DFT results

P21/c HfO2 with 9.38% of the cations replaced by Ga and 9.38% by V (stress-free, Hf26Ga3V3O64 SQS supercell, one configuration) was studied in HSE06 (remark: not checked against measurements), where its mean optical permittivity equals 4.43. Within PBEsol + harmonic transition-state theory on rescaled r2SCAN geometries and vibrations, He_i diffusion in TiAlN2 (I41/amd) (along the slowest direction, in the (001) plane) (remark: not checked against measurements; most of the impurity would be trapped at vacancies, so a measured diffusivity would be lower) is found to have a log10 of the diffusivity in m²/s (100 °C) of -12.6, a log10 of the diffusivity in m²/s (400 °C) of -9.8, a log10 of the diffusivity in m²/s (800 °C) of -8.7, an activation energy of diffusion (Arrhenius slope at 400 °C) of 0.43 eV and a log10 of the diffusion prefactor D0 in m²/s (400 °C) of -6.6. Within rev-vdW-DF2, an ordered monolayer of the alcohol C12H26O (R-OH → RO* + H*, R = dodecyl, H* on a surface anion) on unpassivated (110) face of rutile-structured GeO2 (coverage 4.2 molecules nm⁻², 3 per surface cell) (remark: this kind of calculation missed its lab check; sensitive to the slab's thickness; protons moved, so the layer isn't quite the equation's product) is found to have a monolayer thickness (from the uncoated surface's top atom to the molecules', not counting H) of 12.2 Å. Within optB88-vdW//rev-vdW-DF2, Al(CH3)3Cl* + Rh(CO)2* → Al(CH3)2Cl* + Rh(CH3)(CO)2* on Rh(100) (remark: this method puts whole depositions too far uphill) is found to have a reaction energy (each species adsorbed separately) of -1.01 eV. The reaction AlMe3 → AlMe2* + Me* (dissociative adsorption) on adsorbate-free Pd(111) (surface cell area 1.05 nm²) was studied in r2SCAN+rVV10 (remark: r2SCAN+rVV10's magnetism here may be an artefact), where its Bader charge of the reacting Al atom at the transition state equals 2.21 e and its Bader charge of the reacting C atom at the transition state equals -0.16 e. wz-GaN:Zn,Ti with 16.7% Zn and 16.7% Ti as percentages of all cation sites ((0001) film, +2% biaxial strain, Ga32Zn8Ti8N48 SQS cell, homogeneous polarization switching via the h-BN-like structure) was studied in LDA (remark: the same calculation in r2SCAN+rVV10 missed its lab check; real films switch at far lower fields), where its intrinsic coercive field from the path's steepest slope (forward) equals 24.6 MV/cm and its intrinsic coercive field from the path's steepest slope (backward) equals 24.3 MV/cm. W at the Σ3 (111)[1-10] symmetric tilt grain boundary in fcc Ir (one solute atom per 0.77 nm²) was studied in RPBE (remark: only its sign in r2SCAN was checked against measurements), where its Rice-Wang change in the work of separation per solute atom (negative if embrittling) (solute at its most stable site on either fracture surface) equals -0.25 eV. the reaction H2O* → OH* + H* on Ru(0001) precovered with 1.3 cod per nm² (1.59 nm² cell, cod: 1,5-cyclooctadiene) was studied in harmonic transition-state theory on rev-vdW-DF2 (remark: this method missed its lab check on clean surfaces' barriers; any barrier to entering the layer is left out), where its log10 of the reaction probability per collision from the gas (300 °C, if the layer doesn't block it) equals -2.7.